- amorphous indium gallium zinc oxide with an atomic ratio of In:Ga:Zn = 2:1:1, In atom (with a share of the trapped electrons; neighbours O at 2.09, 2.31, 2.34, 2.48 and 2.59 Å; nearest metal In at 3.18 Å; 1.75 Å from the defect) at an O vacancy (charge 0; the missing O was bonded to 2 In and 1 Ga; nearest metals In at 1.6 Å, In at 1.8 Å, In at 2.7 Å, Ga at 2.8 Å and Ga at 3.4 Å): r2SCAN ΔSCF (remark: not checked against measurements; a learned potential made the glass) core-level In 3d binding-energy shift (relative to its element's mean in the defect-free film) 0.00 eV
- gas-phase ion-pair formation e⁻ + GeH3(NMe2) → GeH2(NMe2)⁺ + H⁻ + e⁻: CCSD(T)//ωB97X-D3(BJ) (remark: not checked against measurements) thermochemical threshold energy at 0 K 9.05 eV
- the reactant complex of the gas-phase abstraction Ga(C2H5)3 + OH → Ga(C2H4)(C2H5)2 + H2O, doublet: ωB97X-D3(BJ) C-H distance (bond that the reaction breaks) 1.10 Å, C-H Mayer bond order (bond that the reaction breaks) 0.97, O-H distance (bond that the reaction forms) 2.95 Å, O-H Mayer bond order (bond that the reaction forms) 0.00
- monoclinic P21/c HfO2, film constrained in plane to the (001) net of the polar phase, biaxially strained by -1%, in its own energetically favored orientation: r²SCAN (remark: not checked against measurements) computed band gap 4.66 eV
- NiCp(NO) adsorbed on Ni/Si-terminated NiSi(111): detailed balance with unit sticking on RPBE//rev-vdW-DF2 (remark: the same calculation in rev-vdW-DF2 missed its lab check on binding energies) log10 of the desorption rate constant in s⁻¹ (200 °C) 3.9, log10 of the desorption rate constant in s⁻¹ (300 °C) 6.3, log10 of the desorption rate constant in s⁻¹ (400 °C) 7.9
- WSi2 in I4/mmm, free-standing [100] nanowire (d = 1.06 nm), periodic W7Si14 cell of 21 atoms, current parallel to the wire, at 300 K: RPBE on rescaled r2SCAN geometries (remark: not checked against measurements; functionals differ widely on its moments; its moments gain little, and may vanish with more k-points) ballistic conductance (Fermi level shifted by -0.2 eV) 6.77 G₀, ballistic conductance (Fermi level shifted by -0.1 eV) 5.63 G₀, ballistic conductance (Fermi level shifted by +0.1 eV) 4.74 G₀, ballistic conductance (Fermi level shifted by +0.2 eV) 7.12 G₀
- gas-phase dissociation AlH3(py)⁻ → AlH3⁻ + pyridine, py: pyridine: ωB97M-V//ωB97X-D3(BJ) (remark: not checked against measurements) dissociation energy at 0 K 1.80 eV
- Si in Fd-3m, (111)[11-2] shear at a constant hydrostatic pressure of 4 GPa, other stress components relaxed, stress and strain relative to the hydrostatic state: r²SCAN strain normal to the plane (at 21% shear strain) 0.0 %, strain normal to the plane (at 24.5% shear strain) -0.2 %, strain normal to the plane (at 28% shear strain) -0.4 %, strain normal to the plane (at 31.5% shear strain) -0.8 %, strain normal to the plane (at 35% shear strain) -1.2 %, strain normal to the plane (at 38.5% shear strain) -1.6 %
- Ru(0001), with a quarter layer of O in hcp hollows (2×2), Cl atom (bonded to Si, and to Ru of the surface) of intact adsorbed SiH2Cl2, coverage 0.99 per nm²: r2SCAN ΔSCF on r2SCAN+rVV10 geometries (remark: not checked against measurements; at best metastable, as a reacted form is lower) core-level Cl 2p3/2 binding-energy shift (relative to Cl bonded to Si in gaseous SiH2Cl2, after adding the adsorbate-free surface's work function) -1.25 eV, initial-state part of the Cl 2p3/2 shift (relative to Cl bonded to Si in gaseous SiH2Cl2, after adding the adsorbate-free surface's work function) 1.35 eV, final-state (screening) part of the Cl 2p3/2 shift (relative to Cl bonded to Si in gaseous SiH2Cl2, after adding the adsorbate-free surface's work function) -2.60 eV
- slab model of the monoclinic Hf0.5Zr0.5O2 (010) surface (P21/c, free-standing, 6 cation layers), alternating Hf and Zr planes, 1 × (2 N substituted for 3 O) per 27 Å² cell on each surface: r2SCAN+rVV10 (remark: not checked against measurements; the k-mesh can miss a band edge) ionisation energy (face with the higher vacuum level) 7.25 eV, ionisation energy (face with the lower vacuum level) 5.17 eV, electron affinity (face with the higher vacuum level) 4.87 eV, electron affinity (face with the lower vacuum level) 2.79 eV, computed band gap (counting any surface states) 2.38 eV
- bare NiAl(110) surface, C atom (bonded to 3 H and Al; one of 2 alike) of intact adsorbed AlMe2Cl, adsorbed at a surface density of 1.08 × 10¹⁴ per cm²: r2SCAN ΔSCF on r2SCAN+rVV10 geometries (remark: its lab check passed, but had no case like this) core-level C 1s binding energy (from the Fermi level, calibrated to one measured line) 282.81 eV
- pristine AlN(10-10), recoil ejection of N from the surface, N recoil perpendicular to and away from the surface, site 0.84 Å below the outermost atom, 4 N–Al surface bonds, cell area 0.93 nm², 0 K: r2SCAN molecular dynamics (remark: not checked against measurements) threshold recoil energy 12.2 eV, ratio of the threshold recoil energy to the frozen-atom removal energy 1.20